Simulation summary

With r2SCAN+rVV10, we obtain for ZrRu$_{2}$O$_{7}$ [P2$_{1}$/c] a theoretical density of 6.17 g/cc, an energy relative to competing phases of 43 meV per atom and a cohesive energy E$_{c}$ of 5.78 eV per atom.
With r2SCAN with spin-orbit coupling, self-consistent, we obtain for Cr$_{5}$Te$_{8}$ [P$\bar{3}$m1] a magnetic anisotropy energy density K calculated self-consistently with r²SCAN of 0.17 MJ/m³ and a self-consistent r2SCAN magnetic anisotropy energy per magnetic atom of 0.071 meV.
Calculations on ScFe$_{3}$Al$_{2}$ [C2/m] with r2SCAN meta-GGA yield a bulk modulus of 101 GPa.
With r2SCAN meta-GGA, we obtain for ZrCo$_{3}$Ge$_{3}$ [P2$_{1}$/m] a theoretical density of 7.76 g/cc, an energy relative to competing phases of 209 meV per atom, a cohesive energy E$_{c}$ of 4.65 eV per atom and an electronic DOS g(E$_{F}$) of 0.51 per eV per atom.
Calculations on GaRuNbO$_{6}$ [P$\bar{1}$] with r2SCAN meta-GGA yield a theoretical E$_{gap}$ of 0.33 eV.
Calculations on Cu$_{20}$Fe$_{2}$O$_{13}$ [C2] with r2SCAN+U yield a bulk modulus of 77 GPa.
With r2SCAN meta-GGA, we obtain for the (100) facet of BaReO$_{3}$ [Pnnm] a surface energy γ of 0.45 J/m^2.
Calculations on Ru3Ge2 [P21/m] with r2SCAN meta-GGA yield a ΔH$_{f}$ of -0.14 eV per atom.
With r2SCAN+rVV10, we obtain for SrSn$_{4}$ [R$\bar{3}$m] (non-spin-polarized) a ΔH$_{f}$ of -0.35 eV per atom.
Calculations on Mn$_{2}$Co$_{4}$Ga [P2$_{1}$/m] with r2SCAN meta-GGA yield a ΔH$_{f}$ of -0.15 eV per atom.
Calculations on Nd2TiVO6 [P21/c] with HSE06 hybrid DFT (remark: 4f moments left out) yield a site magnetic moment (max.) of 2.11 μ_B, a saturation magnetization of 0.00 T and an energy of the lowest non-ferromagnetic order relative to the ferromagnetic state of -11 meV per magnetic atom.
With r2SCAN meta-GGA, we obtain for FeCoAg$_{2}$ [P4/mmm] a ΔH$_{f}$ of 0.18 eV per atom.
Calculations on Na$_{2}$Se$_{2}$O$_{7}$ [C2/c] with GW (G₀W₀@r2SCAN) yield a theoretical E$_{gap}$ of 7.18 eV.
With r2SCAN+rVV10, we obtain for the (110) surface of Cs9TaAs8I6 [P4] a surface energy γ of 0.22 J/m^2.
With r2SCAN meta-GGA, we obtain for CeTiGe$_{2}$ [P2$_{1}$/c] (remark: the magnetic order is undecided) a magnetic moment of 0.00 μ_B/atom.
Calculations on LaVAl$_{2}$ [R$\bar{3}$m] with r2SCAN meta-GGA yield a theoretical density of 4.23 g/cc, an energy relative to competing phases of 203 meV per atom, a cohesive energy E$_{c}$ of 4.18 eV per atom and an electronic DOS g(E$_{F}$) of 0.45 per eV per atom.
With r2SCAN+rVV10, we obtain for Cu$_{2}$Ni$_{4}$Se$_{5}$ [P6$_{3}$/mmc] an atomic volume of 15.9 Å3/atom.
Calculations on Li$_{2}$Sc$_{4}$HfV$_{2}$N$_{8}$ [P3m1] with r2SCAN meta-GGA yield a theoretical E$_{gap}$ of 0.00 eV.
Calculations on EuTa2S6 [Pbcn] with r2SCAN meta-GGA yield a theoretical density of 5.88 g/cc, an energy relative to competing phases of 50 meV per atom and a cohesive energy E$_{c}$ of 5.34 eV per atom.
Calculations on TaSe [P21/m] with r2SCAN+rVV10 yield a ΔH$_{f}$ of -0.73 eV per atom.
With r2SCAN meta-GGA, we obtain for Sc2Zr [Cmcm] a ΔH$_{f}$ of 0.02 eV per atom.
With r2SCAN+rVV10, we obtain for K$_{16}$LiV$_{8}$Mn$_{7}$H$_{48}$ [P$\bar{3}$m1] a magnetic moment of 0.17 μ_B/atom.
Calculations on Bi$_{2}$InTe$_{3}$ [P$\bar{3}$m1] with r2SCAN+rVV10 yield an atomic volume of 33.4 Å3/atom.
Calculations on Ag$_{2}$SeO$_{3}$ [P2$_{1}$/c] with DD-RSH-CAM with spin-orbit coupling yield an offset of the lowest direct gap above the band gap calculated with DD-RSH-CAM of 0.12 eV.